Calculated properties

formula, symmetry, system, theory, remark, result
c-Si, -, "Ge_Si-Zn_Si associate, spin magnetic moments of 1 and 0 μB in charge states -1 and -2, respectively", DD-r²SCAN, such values missed their lab check, "relaxation energy (charge -1, from the geometry of charge -2) 0.12 eV; Huang Rhys factor (charge -1, from the geometry of charge -2) 5.1; effective phonon energy (charge -1, along the -1/-2 configuration coordinate) 23 meV; relaxation energy (charge -2, from the geometry of charge -1) 0.16 eV; Huang Rhys factor (charge -2, from the geometry of charge -1) 6.0; effective phonon energy (charge -2, along the -1/-2 configuration coordinate) 27 meV"
6-atom Sb nanocluster on a bare rutile TiO2(110) support, -, "adsorption only, no surface reaction", DFT (PBEsol), the same calculation in r2SCAN+rVV10 missed its lab check; depends on the slab's thickness, energy of the heaped or upright form less the flat-lying form -1.05 eV
bulk AlP (F-43m) in which S substitutes for 6.25% of the P (N_S = 1.5×10²¹ cm⁻³), -, "neutral dopants in a periodic supercell, undoped r2SCAN lattice parameters", r2SCAN meta-GGA, not checked against measurements, mean linear lattice strain if the cell were freed -0.198 %; linear lattice strain per dopant density -1.30 Å³; computed change in the band gap from the dopants' lattice strain alone -0.011 eV
Si3H8* → SiH3SiHSiH3* + H* on the Si-terminated tetragonal MoSi2(112) surface with 2.4 (CH3)3CN/nm² preadsorbed, -, cell cross-section 1.65 nm^2, harmonic transition-state theory on r²SCAN+rVV10//rev-vdW-DF2, "the same calculation in rev-vdW-DF2 missed its lab check on clean surfaces' barriers; the layer rearranges into a higher form than its reference, and a lower one may exist; the barrier may be too low, as DFT didn't follow the whole path", "log10 of the backward rate constant in s⁻¹ (300 °C, per site at unit coverages) -3.3"
zincite (ZnO), -, "Ni_Zn defect, charge 0, spin 1, about Cs symmetry, nucleus: O with 3 Zn at 1.96 to 1.97 Å and 1 Ni at 1.99 Å, 1.99 Å from the atom with the most spin", DD-PBE0 on HSE06 geometries, "rough, as it's sensitive to the k-mesh", isotropic ¹⁷O hyperfine coupling a -1.20 MHz; axial ¹⁷O hyperfine coupling b (A∥ = a + 2b) 1.20 MHz
ordered Ga0.25Al0.75P, P-43m, "Hf_Ga defect, chemically ordered alloy", r2SCAN meta-GGA, -, "distance from the Hf atom to its nearest neighbour, P (charge +1) 2.50 Å; displacement of the Hf atom from the lattice site (charge +1) 0.02 Å; distance from the Hf atom to its nearest neighbour, P (charge 0) 2.50 Å; displacement of the Hf atom from the lattice site (charge 0) 0.01 Å"
TiN, Fm-3m, "Sb diffusing by the vacancy mechanism, on the Ti sublattice, in a pair with one Ti vacancy", r2SCAN meta-GGA, this method missed its lab check, activation energy of diffusion at a fixed vacancy concentration 3.39 eV
"lone Ta ad-atom directly on GaN(10-10), with no layer in between", -, -, rev-vdW-DF2, "the same calculation in r2SCAN+rVV10 missed its lab check on metal adatoms; the adatom is metastable, as it's lower once it enters or rearranges the surface", adsorption energy from the free atom (negative if bound) -6.280 eV
Nb at the coincidence interface of Rh(111) with O-terminated α-quartz SiO2(0001), -, "one solute atom per 0.81 nm², matched at 13:4 surface cells, rotated by 13.9°, SiO2 strained by -1.5% and -1.5%", DFT (PBEsol), "the same calculation in r2SCAN missed its lab check; an idealized interface, with no sites tried inside the SiO2; may depend strongly on the coverage; the fracture surfaces are metastable; the bare oxygen-rich face may have a lower form", Rice-Wang change in the work of separation per solute atom (negative if embrittling) (solute on the Rh fracture surface) 1.98 eV
dissociation of adsorbed H2O into adsorbed OH and H on CH2CHCH2-precovered Ir(111) (2.9 CH2CHCH2 per nm²), -, cell cross-section 1.03 nm^2, rev-vdW-DF2, this method missed its lab check on clean surfaces' barriers, activation barrier from the adsorbed reactant 0.60 eV; reverse activation barrier from the separately adsorbed products 0.66 eV
ordered Hf0.5Zr0.5O2, Pc, "Si_Hf-V_O associate, spin-1/2 center of approximate C1 symmetry in the -1 charge state, on the O site bonded to 2 Hf and 1 Zr (mean bond length 2.11 Å), polar o-phase, Hf and Zr ordered on alternate (001) planes", r²SCAN on HSE06 geometries, -, net spin on all the Hf atoms 0.08 electrons; net spin on all the O atoms 0.30 electrons; net spin on all the Si atoms 0.46 electrons; net spin on all the Zr atoms 0.15 electrons
HfO2, Pca21, "F_O-Y_Hf associate, charge -1, spin 1/2, on the O site with 3 Hf at a mean 2.10 Å, about C1 symmetry, nucleus: Hf with 6 O at 2.07 to 2.40 Å and 1 F at 2.16 Å, with the most spin", HSE06 hybrid DFT, "hardly checked against measurements for such a metal; this charge is never the stable one; the electron may be partly the host's own; the orbital term is left out, and may be large; the isotropic part lacks core polarization", principal ¹⁷⁷Hf hyperfine value (smallest in size) -4.22 MHz; principal ¹⁷⁷Hf hyperfine value (middle in size) 12.7 MHz; principal ¹⁷⁷Hf hyperfine value (largest in size) -12.9 MHz
"hydroxylated α-Al2O3(0001), with 15.3 bridging OH per nm²", -, "C atom (in C4H10AlO2; bonded to 3 H and O) of the adsorbed product of the step O-AlMe(OiPr)* + H2O2 → O-Al(OMe)(OiPr)* + H2O (earlier: AlMe2(OiPr) monomer binds at O-H and loses Me as CH4), coverage 0.73 per nm²", HSE06 ΔSCF on r²SCAN+rVV10 geometries, not checked against measurements; the product may have lower forms, core-level C 1s binding-energy shift (relative to C bonded to 3 H and Al in gaseous AlMe2(OiPr)) 0.62 eV
"Ni2Al3 film grown by thermal ALD from sequential NiCl2 and Al(CH3)3 exposures, in that order, on Al-terminated Ni2Al3(10-11)", -, "doses: 10 Pa for 2 s then 100 Pa for 10 s, with 5 s purges", a mean-field microkinetic model on RPBE//rev-vdW-DF2 (worse than guessing on published processes), "this model missed its lab check; growth may be false or begin too cold, as the functionals may put it too far downhill; growth from the precursor alone may be false; saturation is unsure, as dense layers rebuild the surface; growth, with solid C favoured; the amount may depend on the film's assumed reach; the co-reactant alone keeps depositing its own metal; not yet steady", net Al growth per cycle (400 °C) 12 atoms/nm²; net Ni growth per cycle (400 °C) 11 atoms/nm²
baddeleyite (ZrO2), -, "N_O-N_O associate, charge +2, spin 1, on the O site with 3 Zr at a mean 2.09 Å and the O site with 3 Zr at a mean 2.09 Å, about C1 symmetry, nucleus: O with 3 Zr at 2.04 to 2.14 Å, 3.29 Å from the atom with the most spin", HSE06 hybrid DFT, the ground state is unsure, net p spin on the atom (in its PAW sphere) 0.017 electrons
amorphous GaZnO_x (Ga/Zn = 1/2), -, "Zn atom (neighbours O at 1.83, 1.85 and 1.94 Å; nearest metal Zn at 2.86 Å; 2.7 Å from the defect) at an O vacancy (charge +2; the missing O was bonded to 1 Ga and 3 Zn; nearest metals Zn at 2.3 Å, Zn at 2.4 Å, Zn at 2.7 Å, Ga at 3.0 Å and Ga at 3.5 Å)", r²SCAN ΔSCF, "not checked against measurements; a learned potential made the glass; without the cell's charged background, about 0.2 eV higher per unit of positive charge", core-level Zn 2p binding-energy shift (relative to its element's mean in the defect-free film) 0.81 eV